monoclinic Co7Cu (C2/m) (+0.5% uniaxial strain along [001]) was studied in MEAM (force field), where its elastic strain energy equals 0.166 meV/atom and its applied uniaxial stress (σ > 0 for tension) equals 0.928 GPa.